Calculated properties

## cubic lithium nickel ruthenium silicide LiNiRuSi (space group F-43m), (110) slab
r2SCAN meta-GGA results
remark: on (110), O next to Li, H to Ru
r2SCAN H2O* dissociation barrier: 0.29 eV
H2O dissociation TS energy (r2SCAN): -0.378 eV

## orthorhombic hafnium titanium aluminum nitride HfTi2AlN (space group Cmcm), (130) slab
r2SCAN meta-GGA results
remark: on (130), O nearest to Hf, H to Al
r2SCAN H2O* dissociation barrier: 0.11 eV
H2O dissociation TS energy (r2SCAN): -0.82 eV

## cubic tantalum aluminum nitride Ta3Al2N (space group P4132), (221) slab
r2SCAN meta-GGA results
remark: on the TaAlN side of (221), next to Ta
r2SCAN H2O* dissociation barrier: 0.36 eV
energy of dissociatively adsorbed H2O with adjacent fragments, using the r²SCAN functional: -2.85 eV
H2O dissociation TS energy (r2SCAN): -0.948 eV

## orthorhombic intermetallic Sr2Cu9Al (space group Cmmm), (110) slab
r2SCAN meta-GGA results
remark: on the SrCu side of (110), O next to Sr, H to Cu and Sr
r2SCAN H2O* dissociation barrier: 0.05 eV
H2O dissociation TS energy (r2SCAN): -0.829 eV

## monoclinic Sc3SbTe3 (space group P21/m), (001) slab
r2SCAN meta-GGA results
remark: on (001), O next to Sc, H to Sc and Te
r2SCAN H2O* dissociation barrier: 0.96 eV
dissociative adsorption barrier of gas-phase H2O (r2SCAN): 0.04 eV
energy of dissociatively adsorbed H2O with adjacent fragments, using the r²SCAN functional: -0.16 eV
H2O dissociation TS energy (r2SCAN): 0.041 eV

## orthorhombic intermetallic La3Mn4Sn4 (space group Immm), (011) slab
r2SCAN meta-GGA results
remark: on (011), O next to La, H to La and Sn
r2SCAN H2O* dissociation barrier: 0.48 eV
H2O dissociation TS energy (r2SCAN): -0.414 eV

## orthorhombic titanium zinc nitride Ti3ZnN (space group Cmcm), (130) slab
r2SCAN meta-GGA results
remark: on (130), O nearest to Ti, H to Zn
r2SCAN H2O* dissociation barrier: 0.30 eV
H2O dissociation TS energy (r2SCAN): -0.673 eV

## monoclinic indium sulfide In5S7 (space group C2/m), (001) slab
r2SCAN meta-GGA results
remark: on the second side of (001), O next to In, H to S
r2SCAN H2O* dissociation barrier: 1.13 eV
dissociative adsorption barrier of gas-phase H2O (r2SCAN): 0.47 eV
energy of dissociatively adsorbed H2O with adjacent fragments, using the r²SCAN functional: 0.41 eV
H2O dissociation TS energy (r2SCAN): 0.472 eV

## monoclinic yttrium copper telluride YCu2Te3 (space group C2/m), (20-1) slab
r2SCAN meta-GGA results
remark: on (20−1), O next to Y, H to Te
r2SCAN H2O* dissociation barrier: 1.21 eV
dissociative adsorption barrier of gas-phase H2O (r2SCAN): 0.33 eV
energy of dissociatively adsorbed H2O with adjacent fragments, using the r²SCAN functional: -0.06 eV
H2O dissociation TS energy (r2SCAN): 0.325 eV

## hexagonal intermetallic GdMgIn (space group P-62m), (11-21) slab
r2SCAN meta-GGA results
remark: on the MgIn side of (11−21), O next to Gd, H to Gd and In
r2SCAN H2O* dissociation barrier: 0.26 eV
H2O dissociation TS energy (r2SCAN): -0.647 eV

## tau-boride Ti3Co20B6, (111) slab
r2SCAN meta-GGA results
remark: on the TiB3 side of (111), O next to Ti, H to Co and Ti
r2SCAN H2O* dissociation barrier: 0.49 eV
H2O dissociation TS energy (r2SCAN): -0.698 eV

## monoclinic niobium selenide Nb2Se (space group C2/m), (001) slab
r2SCAN meta-GGA results
remark: on (001), next to Nb
r2SCAN H2O* dissociation barrier: 1.13 eV
dissociative adsorption barrier of gas-phase H2O (r2SCAN): 0.49 eV
energy of dissociatively adsorbed H2O with adjacent fragments, using the r²SCAN functional: -0.68 eV
H2O dissociation TS energy (r2SCAN): 0.493 eV